Compound & Space group & Case & Method & Remark & Result & observed \\
\hline
rhombohedral Ga1 Te1 & R3m & 2D form, 1 layer & LDA & - & ionisation energy 5.55 eV & Ga1 Te1 (C2/m): ionisation energy 4.95 eV \\
SnGe & R-3m & (0001) surface, 7.2 Å film, hydrogen-capped & r2SCAN & - & CBM depth below vacuum 4.54 eV & - \\
LiC & Immm & (010) surface, 12.0 Å film & PBE & - & ionisation energy 6.21 eV & - \\
trigonal Ge4 Si3 Sn1 & P3m1 & - & PBE & - & DOS within ~0.4 eV of EF 0.095 states/eV per atom & - \\
tetragonal Mg1 Ru1 Sn4 & I4/mcm & point defect V_Ru^{0}, 24-atom cell & r2SCAN & - & mean radial shift ⟨Δr⟩ of the defect's first neighbours (negative if inward) -0.020 Å; maximum host-atom displacement 0.051 Å & - \\
(11-20)-oriented trigonal Au1 Cu1 Pd1 Sn2 surface & P3m1 & 8.9 Å film & PBEsol & - & workfunction 4.57 eV & - \\
(0001)-oriented corundum-type Ga2O3 surface & - & 9.0 Å film & r2SCAN & - & mean nearest-neighbour distance 1.878 Å; slab thickness between the outermost nuclei 6.956 Å; shortest interatomic contact 1.779 Å & - \\
hexagonal Bi1 Cu2 Sn1 & P-6m2 & point defect In_Sn, 1 in 8 & AM05 & doubtful & DOS within ~0.4 eV of EF 0.399 states/eV per atom & - \\
KNa2AsO4 & I-42m & Si substituting for As, 1 in 4 & SCAN & doubtful: it includes the strain energy of another functional's geometry & substitutional energy -1.99 eV & - \\
tetragonal Co1 Cr2 O4 & I4_1/amd & point defect In_Co, 1 in 4 & PBEsol & doubtful: the moment doesn't fit the electron count, so bands are partly filled on this k-mesh & calculated E_LUMO − E_HOMO 0.000 eV & - \\
Ag & - & (001) thin film, about 10 Å thick & PBEsol & - & unit-cell parameter a 2.867 Å; mean nearest-neighbour distance 2.842 Å; separation of the outermost nuclei along the surface normal 8.017 Å & - \\
B2AsSb & R3m & (11-20) surface, 3.5 Å film & LDA & - & calculated smallest valence-to-conduction band gap at the same k-point 1.398 eV & - \\
pilsenite (Bi4Te3) & - & (11-20) surface plane, 6.7 Å film & PBE+D3(BJ) & - & workfunction 4.41 eV & - \\
HfPdSi & Pnma & (010) surface, 7.8 Å film & PBE & - & workfunction 4.41 eV & - \\
HfSeTe & - & I substituting for Te in a sheet, 25% I & PBEsol & - & separation of the outermost nuclei along the surface normal 3.426 Å; mean dopant–neighbour distance over the 3 closest atoms 2.925 Å; relative variation of the area per atom -0.621 % & - \\
MgHgI4 & P21/m & - & PBE+D3(BJ) & - & calculated bandgap energy 1.60 eV & - \\
tetragonal Ge1 Hf1 O8 Si1 Zr1 & I-4m2 & - & SevenNet-l3i5 (machine-learned potential) & - & bulk modulus 206 GPa & - \\
In3AlN4 & P3m1 & (11-20) surface, 5.1 Å film & PBEsol & - & CBM depth below vacuum 4.73 eV & - \\
Si7C3Ge4 & R3m & - & r2SCAN & - & DOS within ~0.4 eV of EF 0.093 states/eV per atom & - \\
monoclinic Bi1 Sb3 Se3 Te3 & Cm & point defect V_Sb^{0} (site 1 of 3), 30-atom cell & LDA & - & calculated widest gap in the density of states around EF 0.238 eV; calculated E_LUMO − E_HOMO 0.000 eV & - \\
trigonal Cd5 Hg1 S6 & P3m1 & - & HSE06@PBE & - & calculated widest gap in the density of states around EF 1.554 eV; calculated E_LUMO − E_HOMO 1.554 eV & - \\
monoclinic Al1 N2 Sc1 & Cm & - & PBEsol & - & formation enthalpy -1.63 eV atom⁻¹ & - \\
LaPd2Ge2 & I4/mmm & neutral O interstitial, 25-atom cell & r2SCAN+D3(BJ) & - & DOS within ~0.4 eV of EF 0.477 states/eV per atom & - \\
tetragonal Ag1 Cl6 Cs2 Y1 & I4/mmm & point defect S_Cl, 1 in 18 & PBEsol & - & unit-cell parameter a 7.418 Å; c lattice constant 10.69 Å; mean dopant–neighbour distance over the 2 closest atoms 2.523 Å; relative variation of the volume per atom -0.334 % & - \\